First-principles data

With r²SCAN+U, we obtain for MnGaF5 (Immm) a c-axis hole mass mh,c of 2.7 m_e, a hole effective mass along the b axis of 6.6 m_e and a hole effective mass along the a axis of 17 m_e.
Calculations on ZrIr2Cu (P4/mmm) with r2SCAN (remark: metallic, and in good metals electrons carry most of the heat) yield an electronic thermal conductivity κe at 300 K estimated using the Wiedemann-Franz law of 32 W/m·K, a bulk-to-shear modulus ratio of 2.28, a P-wave velocity VP of 4.99 km/s, a transverse elastic wave velocity vt of 2.63 km/s, an average sound speed v_avg of 2.94 km/s, a Debye temperature θD of 354 K and a minimum lattice thermal conductivity κ_min of 0.94 W/m·K.
Calculations on MgZnIn2 (R-3m) with r2SCAN yield a (ρλ)_max (worst transport axis) of 16.5 ×10⁻¹⁶ Ω m².
Calculations on Sr2SnSe4 (Ama2) with r²SCAN+rVV10 yield a 5s orbital population per Sn atom (occupied states) of 1.3, a DOS-weighted average of E − E_VBM over occupied Sn 5s states of -7.57 eV, a 5p orbital population per Sn atom (occupied states) of 2.1, a 4p orbital population per Se atom (occupied states) of 5.0 and a DOS-weighted average of E − E_VBM over occupied Se 4p states of -1.49 eV.
Calculations on Cs3Sb2I9 (P6_3/mmc) with r²SCAN+rVV10 yield an electric field gradient Vzz at Sb of -3.65 ×10²¹ V/m², a (Vxx − Vyy)/Vzz at the Sb site of 0.00, a magnitude of e²qQ/h at the Sb site of 47.9 MHz and a highest zero-field quadrupole resonance frequency of the Sb nuclei of 14.4 MHz.
Calculations on ScSe (Cmcm) with r²SCAN+rVV10 (remark: elastically unstable) yield a calculated density of 4.59 g/cm3.
With r²SCAN+rVV10, we obtain for RbGdHgSe3 (Cmcm) a conduction-band effective mass along a of 0.23 m_e, a me*[001] of 0.25 m_e and an electron effective mass along the b axis of 0.41 m_e.
Calculations on MgTiSn4 (I4/mcm) with r2SCAN yield a shortest Mg–Ti bond length of 2.93 Å and a shortest Ti–Sn bond length of 2.93 Å.
Calculations on BaYAgS3 (C2/m) with r²SCAN+rVV10 shifted to the HSE06 gap yield a calculated absorption onset energy minus bandgap of 0.80 eV, a direct absorption edge (α = 10 μm⁻¹) of 3.52 eV, a coefficient of direct absorption for 589 nm light of 0.34 per μm and an ideal solar cell efficiency η (thickness L = 0.5 μm, direct absorption) of 10.6 %.
With r²SCAN + SOC, we obtain for LiBaGaO3 (Cmcm) a spin splitting of the valence band of 0.00 meV, a valence-band spin-splitting constant of 0.00 eV Å, an energy separation of the spin-split conduction bands of 0.00 meV and a conduction band spin splitting parameter αc of 0.00 eV Å.
Calculations on Ta14NbV (Cmmm) with r2SCAN yield an E_form of 0.01 eV atom⁻¹.
With r²SCAN+rVV10, we obtain for Mn2IrS6 (P-1) an elastic stiffness C24 of 15.4 GPa, an elastic stiffness C25 of -0.3 GPa, an elastic stiffness C26 of 0.0 GPa, an elastic stiffness C34 of 34.0 GPa, an elastic stiffness C35 of -0.3 GPa and an elastic stiffness C36 of -0.7 GPa.